Calculated properties

wurtzite BeO [P63mc], interstitial H, net spin 0 μB at charge +1 and 1 μB at charge 0, in a metastable form at charge +1 by HISS (remark: one charge is never the lowest (negative U); one vibration describes it poorly; such values missed their lab check) => S<sub>HR</sub> in charge state +1, from the geometry of charge state 0 21, effective vibrational quantum ħΩ at charge +1 along the generalized coordinate Q between charge states +1 and 0 224 meV, S<sub>HR</sub> in charge state 0, from the geometry of charge state +1 38, effective vibrational quantum ħΩ at charge 0 along the generalized coordinate Q between charge states +1 and 0 110 meV, luminescence band width at 0 K for capture of a hole by the defect with charge 0 0.82 eV
β-Si3N4(0001) with 6.0 NH2 and 6.0 NH per nm², band of the Si-N stretch of NH2 bonded to Ru and Si (mixed with the motion of the slab's own bonds; one mode per cell) at the reacting site after the step Ru(dmbd)(CO)3 → Ru(dmbd)(CO)2* + CO (dmbd = 2,3-dimethylbutadiene), 1.5 nm² cell by rev-vdW-DF2 (remark: the product may have lower forms) => mean bond length ⟨r⟩ of the stretching bonds 1.796 angstrom
amorphous 3:2:1 indium-gallium-zinc oxide, O atom (bonded to 3 In and 1 Ga; 3.82 Å from the defect) at an O vacancy holding two H (charge 0; as two H on metals; the missing O was bonded to 1 In and 2 Ga; nearest metals Ga at 2.1 Å, In at 2.1 Å, Ga at 2.4 Å, Ga at 3.2 Å and In at 3.7 Å) by LAK on r2SCAN geometries (remark: such values missed their lab check; a learned potential made the glass) => ¹⁷O C_Q 2.23 MHz
α-Al2O3 [R-3c], Ca on Al's site next to F on O's site, charge -2 by r2SCAN (remark: such values missed their lab check, which had only other elements) => Al 2p binding energy shift relative to defect-free bulk in the initial-state approximation (single atom 2.0 Å from the defect centre) -0.57 eV, Al 2p binding energy shift relative to defect-free bulk in the initial-state approximation (single atom 2.2 Å from the defect centre) -0.80 eV, Al 2p binding energy shift relative to defect-free bulk in the initial-state approximation (single atom 2.6 Å from the defect centre) -1.62 eV, Al 2p binding energy shift relative to defect-free bulk in the initial-state approximation (single atom 2.8 Å from the defect centre) -0.37 eV
single F adatom on clean GaAs(110) by transition-state theory on PBEsol with r2SCAN+rVV10's prefactor (remark: the same calculation in r2SCAN+rVV10 missed its lab check on barriers) => k<sub>hop</sub>,2 per path, second-easiest direction (T = 25 °C) 9.8e-10 s⁻¹, k<sub>hop</sub>,2 per path, second-easiest direction (T = 100 °C) 2.5e-05 s⁻¹, k<sub>hop</sub>,2 per path, second-easiest direction (T = 250 °C) 2.7 s⁻¹, k<sub>hop</sub>,2 per path, second-easiest direction (T = 400 °C) 1600 s⁻¹
a Si vacancy near the interface of nitrided SiO2 on Si(110), 8.4 Å into the Si from interface 1, at a site bonded to 4 Si by HSE06 (remark: one site in one model; this method missed its lab check; includes rebonding) => charge transition level above the Si VBM for -1 → -2, at the fixed geometry of the initial charge state 1.27 eV, E<sub>rel</sub> (q: -1 → -2, after the vertical transition) 0.44 eV, charge transition level above the Si VBM for -2 → -1, at the fixed geometry of the initial charge state 0.72 eV, E<sub>rel</sub> (q: -2 → -1, after the vertical transition) 0.11 eV, mass-weighted structural difference between the equilibrium geometries in charge states -1 and -2 6.7 amu^½ Å
cubic GaP, Cl diffusing interstitially, path: the lowest for long-range travel, charge -1 by r2SCAN (remark: a rival form or path lies close; not checked against measurements) => migration volume ΔV<sub>m</sub> = ∂E<sub>m</sub>/∂P 1.3 Å^3, lowest slope of migration energy vs. tensile biaxial strain in the (001) plane among hop orientations -16 meV/%, dE_m/dε for in-plane biaxial strain, (001) plane (ε > 0 in tension, max. over orientations) 6 meV/%, (∂E<sub>m</sub>/∂ε)_min over orientations, uniaxial stress along [110], tension positive -69 meV/%, max. dE_m/dε over orientations (uniaxial stress ∥ [110], tensile ε > 0) 53 meV/%
gaseous TiCl4, name: titanium tetrachloride by binary-encounter-Bethe (BEB) theory on G0W0 levels//ωB97X-D3(BJ) (remark: not checked against measurements) => total electron ionization cross section at 100 eV 15.9 Å², total electron ionization cross section at 200 eV 12.4 Å², total electron ionization cross section at 500 eV 7.18 Å², total electron ionization cross section at 1000 eV 4.32 Å²
SiO<sub>2</sub> on polar GaN surfaces, O atom (bonded to 1 Si at 1.59 Å and 1 Ga at 1.81 Å with an angle of 125°; 4.3 Å from the defect's centre; 1.0 Å into the amorphous SiO2 from the interface at the Ga face (0001) of GaN) at an N vacancy with added O (charge -1; 1.4 Å into the GaN from the interface at the Ga face (0001) of GaN) in a stack by HSE06 ΔSCF (remark: atoms' shifts narrowly missed their lab check; one small model of the interface) => O 1s core-level shift (CLS) referenced to the same atom in the defect-free cell -1.44 eV
non-crystalline In-Zn oxide of metal composition In:Zn = 2:1, Zn atom (bonded to 4 O; 2.17 Å from the defect) at interstitial H (charge -1; as a hydroxyl; nearest metals Zn at 2.2 Å, In at 2.3 Å, In at 2.4 Å, In at 2.6 Å and Zn at 2.7 Å) by LAK on r2SCAN geometries (remark: such values missed their lab check; a learned potential made the glass; it may ionize in a larger cell; metals trap two of the electrons, and in HSE06 such forms are almost never as stable as charge +1; includes a lasting rearrangement of the glass) => ⁶⁷Zn NQCC (C_Q) 26.6 MHz
the reaction Si3H8* → SiH3SiH2* + SiH3* on Si-terminated NbSi2(10-12) precovered with 6.5 Br per nm², 1.53 nm² cell by r2SCAN+rVV10//rev-vdW-DF2 (remark: not checked against measurements; the surface itself rearranges; an adsorbed state may be short-lived; the layer rearranges into a higher form than its reference, and a lower one may exist) => reaction energy relative to isolated adsorbed species, without coadsorbate interactions -0.35 eV
aqueous conversion of [Mo(C2H3O2)(OH)3(H2O)2] (distorted octahedral, triplet, ligand bound by 1 carboxyl O) to [MoO(C2H3O2)(OH)(H2O)3] (octahedral, singlet, ligand bound by 1 carboxyl O), balanced by liquid water; ligand, in any protonation state: acetate by r2SCAN-D4/SMD//B3LYP-D4 with no outer waters (remark: not checked against measurements) => standard free energy change ΔG° at 25 °C 50.3 kJ/mol
the reaction BH2OC(CF3)(CHC(CF3)(O))* → hfac* + BH2* on Rh(100), hfac: hexafluoroacetylacetonate by harmonic transition-state theory on optB88-vdW//rev-vdW-DF2 (remark: the same calculation in rev-vdW-DF2 missed its lab check on barriers; a lower, chelated state may have been missed) => log10(k<sub>f</sub>/s⁻¹) at 200 °C 6.1, log10(k<sub>f</sub>/s⁻¹) at 300 °C 7.3, log10(k<sub>f</sub>/s⁻¹) at 400 °C 8.1
Ge–Ge bond oxidation in Ge(OH)<sub>2</sub>F-GeH<sub>3</sub> (a germanium cluster model) by H<sub>2</sub>O<sub>2</sub> in aqueous solution, with 3 extra water molecules treated explicitly, 1 mol L⁻¹ etchant, oxidation via a multistep mechanism by PBE0-D3(BJ)/SMD//B3LYP-D4 (remark: this method missed its lab check; in ωB97M-V/SMD it lies below a neighboring minimum, so is no barrier from that side) => Gibbs free energy of the first transition state (Ge-O bond formation and H transfer) relative to the separated reactants at 25 °C 44.9 kJ/mol
subsurface S_i at the Ni-terminated δ-Ni<sub>2</sub>Si(100) surface, axis order b < a < c, 1.9 nm⁻² of S, most stable site (depth 2.15–4.3 Å) by RPBE on rescaled rev-vdW-DF2 geometries (remark: the same calculation in rev-vdW-DF2 missed its lab check on pure metals; the clean slab may be magnetic; a host atom moved far off its site; metastable, as a structure with a displaced host atom lies over 1 eV lower) => E<sub>abs</sub>(S) relative to gas-phase H<sub>2</sub>S minus H<sub>2</sub> (negative = energetically favorable) 4.24 eV
Y<sub>2</sub>Si<sub>2</sub>O<sub>7</sub> (amorphous), one N2 molecule, static geometry at the minimum-energy site of one simulation cell, centre 2.6 Å from the closest atom of the guest-free glass, closest contact N···O = 2.52 Å by r2SCAN+rVV10 (remark: a learned potential made the glass) => sum of the net Bader charges of the molecule's atoms -0.07 e, intramolecular bond distance 1.114 angstrom, largest single-atom displacement of the glass network 0.19 angstrom, strain energy stored in the glass 0.13 eV